Calculated properties

transition-state theory on HSE06-D3(BJ)//r²SCAN+rVV10 run on a-HfO2 slab with 6.7 surface OH per nm², reaction O-H* + HfCp(NMe2)3 → O-Hf(C5H5)(NMe2)2* + HNMe2 (HfCp(NMe2)3 = (cyclopentadienyl)tris(dimethylamido)hafnium) at a full inhibitor layer of 1,3-dimethylimidazol-2-ylidene (bound by IMe + H* → C5H9N2*; 0.8 per nm²), 1.19 nm² cell, gas at 10 Pa (remark: not checked against measurements; from a constrained structure, not a true saddle; one patch of a glass that a learned potential made; the rate leaves out the wait in a deeper state, so may be far too fast; the top may be a constrained point on the way into the layer; with estimated vibrations) finished: log10 of the reverse rate constant in s⁻¹ (250 °C) = 0.6, log10 of the reaction probability per collision (250 °C) = -1.3
transition-state theory on r²SCAN+rVV10 run on bare TiN(100), reaction Ru(tmm)(CO)3 → Ru(tmm)(CO)2* + CO* (Ru(tmm)(CO)3 = tricarbonyl(trimethylenemethane)ruthenium) at a full inhibitor layer of isopropanol (bound by iPrOH → C3H7O* + ½ H2; 5.0 per nm²), less one molecule per cell,, 1.78 nm² cell, gas at 10 Pa (remark: not checked against measurements; from a constrained structure, not a true saddle; the top may be a constrained point on the way into the layer; with estimated vibrations) finished: log10 of the reverse rate constant in s⁻¹ (250 °C) = 8.1
transition-state theory on optB88-vdW//r²SCAN+rVV10 run on bare Cu(111), reaction C5H9O2* → C5H9O* + O* at a full inhibitor layer of pivalic acid (bound by tBuCOOH → C5H9O2* + ½ H2; 3.4 per nm²), 1.48 nm² cell (remark: r2SCAN+rVV10 missed its lab check on layers' densities and losses; other bonds change too; the products may lie far above their lowest places; with estimated vibrations) finished: log10 of the reverse rate constant in s⁻¹ (250 °C) = 11.2
transition-state theory on r²SCAN+rVV10 run on clean W(110) surface, reaction [C4H9S]* + WF6 → F* + [C4H9S]WF5* at a full inhibitor layer of butanethiol (bound by BuSH → C4H9S* + ½ H2; 6.1 per nm²), 1.48 nm² cell, gas at 10 Pa (remark: not checked against measurements; a higher saddle may lie on the way; an inhibitor lifts off the surface, over an unknown barrier; from a constrained structure, not a true saddle; includes a rearrangement of the surface; the top may be a constrained point on the way into the layer; with estimated vibrations) finished: log10 of the reverse rate constant in s⁻¹ (400 °C) = 6.5
transition-state theory on r²SCAN+rVV10 run on clean Ru(0001) surface, reaction C8H20NSi* → CH2* + C7H18NSi* at a full inhibitor layer of (tert-butyl)(dimethylamino)dimethylsilane (bound by SiMe2(tBu)(NMe2) → SiC8H20N* + ½ H2; 1.9 per nm²), 1.57 nm² cell (remark: this method missed its lab check on layers' densities and losses; other bonds change too; the products may lie far above their lowest places; with estimated vibrations) finished: log10 of the reverse rate constant in s⁻¹ (250 °C) = 10.3
transition-state theory on rev-vdW-DF2//r²SCAN+rVV10 run on bare Mo(110), reaction MoF6 → MoF4* + F* + F* at a full inhibitor layer of acetic acid (bound by AcOH → C2H3O* + O* + ½ H2; 3.9 per nm²), less one molecule per cell,, 1.54 nm² cell, gas at 10 Pa (remark: not checked against measurements; from a constrained structure, not a true saddle; other bonds change too; with estimated vibrations) finished: log10 of the reverse rate constant in s⁻¹ (400 °C) = 11.7, log10 of the reaction probability per collision (400 °C) = -4.9
transition-state theory on optB88-vdW//r²SCAN+rVV10 run on pristine C54-TiSi2(001), reaction MoCl5 → MoCl4* + Cl* at a full inhibitor layer of bis(dimethylamino)dimethylsilane (bound by SiMe2(NMe2)2 → SiC4H12N* + C2H6N*; 1.3 per nm²), 1.57 nm² cell, gas at 10 Pa (remark: not checked against measurements; from a constrained structure, not a true saddle; other bonds change too; the inhibitors move aside, over an unknown barrier; the slab has a lower form; with estimated vibrations) finished: log10 of the reverse rate constant in s⁻¹ (400 °C) = 11.7
transition-state theory on HSE06-D3(BJ)//r²SCAN+rVV10 run on OH-terminated wz-CoO(0001), 5.7 bridge-bonded OH per nm², a model for cobalt's native oxide, reaction C6H11O* + H2O → C6H12O + OH* at a full inhibitor layer of 3-hexyne (bound by hexyne + H* → C6H11*; 2.8 per nm²), 1.40 nm² cell, gas at 10 Pa (remark: r2SCAN+rVV10 missed its lab check on layers' densities and losses; a higher saddle may lie on the way; the top comes before the co-reactant splits) finished: log10 of the reverse rate constant in s⁻¹ (250 °C) = 9.9, log10 of the reaction probability per collision (250 °C) = -9.5
transition-state theory on r²SCAN+rVV10 run on methylated amorphous SiO2 (a model of SiOCH), with 2.8 Si-CH3 and 1.4 OH per nm², carrying the product of O-H* + Mo(NMe2)4 → O-Mo(NMe2)3* + HNMe2, reaction Mo(NMe2)3* + H2 → MoH(NMe2)2* + HNMe2, 1.45 nm² cell, gas at 10 Pa (remark: not checked against measurements; a structure isn't fully relaxed; one patch of a glass that a learned potential made; the reference surface isn't in its lowest form; the reference surface relaxed to a lower form; the slab may have a lower form) finished: log10 of the reverse rate constant in s⁻¹ (250 °C) = 4.3, Arrhenius activation energy of desorption of the gaseous product (250 °C) = 0.74 eV, log10 of the prefactor of desorption of the gaseous product in s⁻¹ (250 °C) = 17.3, log10 of the rate constant of desorption of the gaseous product in s⁻¹ (250 °C) = 10.2
transition-state theory on r²SCAN+rVV10 run on pristine Si–Co–Si trilayer-terminated CoSi2(111), reaction [C6H6N]* + Ru(tmm)(CO)3 → [C6H6N]Ru(tmm)(CO)2* + CO (Ru(tmm)(CO)3 = tricarbonyl(trimethylenemethane)ruthenium) at a full inhibitor layer of aniline (bound by aniline → C6H6N* + H*; 3.6 per nm²), less one molecule per cell,, 1.10 nm² cell, gas at 10 Pa (remark: not checked against measurements; a lower path may exist; from a constrained structure, not a true saddle; with estimated vibrations) finished: log10 of the reverse rate constant in s⁻¹ (250 °C) = -7.0, log10 of the reaction probability per collision (250 °C) = -23.5
transition-state theory on rev-vdW-DF2//r²SCAN+rVV10 run on OH/H2O-terminated GaN(0001), with OH on 3/4 and H2O on 1/4 of the topmost Ga atoms, reaction O-H* + Ru(tmm)(CO)3 → O-Ru(CO)3(tmm·H)* (Ru(tmm)(CO)3 = tricarbonyl(trimethylenemethane)ruthenium), 1.05 nm² cell, gas at 10 Pa (remark: this method missed its lab check on sticking probabilities; includes a surface proton's move; other bonds change too; the polar slab has an unscreened field; the slab has a lower form; with estimated vibrations) finished: log10 of the reverse rate constant in s⁻¹ (250 °C) = 6.6